Computed values

1. Ga2SiS in I-42d: an optimally tuned hybrid with spin-orbit coupling calculated energy band gap 2.1 eV
2. BaAg₂SiS₄ in I4̄2m: DFT-r2SCAN formation enthalpy -1.1 eV/atom
3. AgZn₂InTe₄ in I4̄2m: DFT-r2SCAN crystal density 5.74 g/cc, energy above the lowest-energy combination of other phases 10 meV per atom, cohesive energy of the solid 2.62 eV/atom
4. Cu₂ZnSiSe₂S₂ in C2: DFT-HSE06 calculated energy band gap 2.1 eV
5. V₃PN in Cmcm: DFT-r2SCAN net spin moment 0.0 μ_B/atom
6. Zn₅Se₄S in Imm2: r2SCAN+rVV10 K_0 70 GPa
7. Fe₁₃Zn₃ in Amm2, (111)-oriented surface: DFT-r2SCAN γ_surf 2.2 J/m2
8. TiSn₉O₂₀ in C2/m: Boltzmann equation in r2SCAN ratio of κ_L in the most conductive direction to that in the least conductive at 300 K (Boltzmann transport, r²SCAN) 1.40, r2SCAN BTE phonon thermal conductivity κ_ph in the direction of poorest heat conduction at 300 K 20.02 W/m·K, average frequency-normalised phonon linewidth at 300 K (Boltzmann transport, r2SCAN) 0.97 %, directionally averaged lattice contribution to the thermal conductivity at 300 K (DFT, r2SCAN) 23.8 W/m·K
9. Th₆NiC₄ in Cmcm: DFT-r2SCAN net spin moment 0.0 μ_B/atom
10. Mg2GeSiN4 in Pc, start: r²SCAN: G₀W₀@r2SCAN energy of the minimum direct gap above E_g in r²SCAN-based G₀W₀ 0.21 eV
11. BaPd₂In₃ in Cmcm: DFT-r2SCAN ρ_ph(300 K) along the best-conducting direction (r2SCAN, SOC-corrected where applicable) 38.90 μΩ-cm
12. Sn₂Te₃ in P3̄m1: anisotropic Eliashberg theory in r2SCAN T_c (anisotropic Eliashberg, r2SCAN) 2.3 K